{"compound": "monoclinic Co3NiGe8", "space_group": "C2", "method": "r²SCAN", "unit cell dimension a [angstrom]": 5.635, "cell parameter along the b axis [angstrom]": 10.79, "unit-cell parameter c [angstrom]": 5.626}
{"compound": "VCo3", "space_group": "Pm-3m", "system": "Pd substituting for V, 1 in 8", "method": "r2SCAN+rVV10", "substitution energy E_sub [eV]": 2.88}
{"compound": "tetragonal YbOBr", "space_group": "P4/nmm", "method": "HSE06+D3(BJ)", "remark": "4f levels left out", "computed minimum direct energy gap [eV]": 5.499}
{"compound": "orthorhombic Rb2AsP2", "space_group": "Fmmm", "system": "neutral V_As, 30 atoms/cell", "method": "GGA-PBEsol", "remark": "doubtful: the moment doesn't fit the electron count, so bands are partly filled on this k-mesh", "computed E_gap (HOMO-LUMO) [eV]": 0.000}
{"compound": "HfTi2Al4", "space_group": "I4/mmm", "system": "(101) surface, 8.3 Å film", "method": "r²SCAN", "E_vac − E_F [eV]": 4.44}
{"compound": "RhBiS2", "space_group": "R-3m", "system": "neutral S-on-Rh antisite, 28-atom cell", "method": "r2SCAN+SOC", "N(E) within ~0.4 eV of E_F [states/eV per atom]": 0.239}
{"compound": "tetragonal CrBr2", "space_group": "P4_2/mnm", "system": "(001) slab, slab thickness = 3.7 Å", "method": "vdW-DF2", "valence band maximum below the vacuum level [eV]": 5.59}
{"compound": "rhombohedral FeCo3Si4", "space_group": "R3", "system": "neutral V_Fe, 32 atoms/cell", "method": "HISS", "N(E) within ~0.4 eV of E_F [states/eV per atom]": 0.104, "spin polarization near the Fermi level [%]": 96.12, "largest local spin magnetic moment μ_spin [μB]": 1.155}
{"compound": "trigonal Ge3SeTe2", "space_group": "P3m1", "system": "(11-20) slab, slab thickness = 10.2 Å", "method": "HSE", "computed minimum direct energy gap [eV]": 1.302}
{"compound": "tetragonal HfCuSiAs", "space_group": "P4/nmm", "system": "(100) slab, slab thickness = 7.2 Å", "method": "rMS-RPBEl", "remark": "doubtful: it includes the strain energy of another functional's geometry", "specific surface energy [J/m²]": 1.63}
{"compound": "hexagonal TaNi3", "space_group": "P6_3/mmc", "system": "Nb_Ta, 1 of 6 replaced", "method": "optB88-vdW", "remark": "doubtful: it includes the strain energy of another functional's geometry", "substitution energy E_sub [eV]": 0.26}
{"compound": "tetragonal MnAl", "space_group": "P4/mmm", "system": "Bi_Mn, 25% Bi-doped", "method": "HISS", "N(E) within ~0.4 eV of E_F [states/eV per atom]": 0.361, "spin polarization near the Fermi level [%]": -22.27, "total magnetization of the cell [μB]": 11.63, "largest local spin magnetic moment μ_spin [μB]": 4.148}